the reaction RuO2* → RuO* + O* on Ru(0001) precovered with 15.7 Si per nm², 1.02 nm² cell; harmonic transition-state theory on RPBE//rev-vdW-DF2 (remark: the layer is metastable; no saddle was found on the path); lg(k_fwd/s⁻¹) at 200 °C: 12.1; lg(k_fwd/s⁻¹) at 300 °C: 12.5; lg(k_fwd/s⁻¹) at 400 °C: 12.7; common logarithm of the rate constant of the back reaction in s⁻¹ per site, at 300 °C and unit coverages: 9.5; log10 of the probability of reaction per surface impingement from the gas at 300 °C: 0.0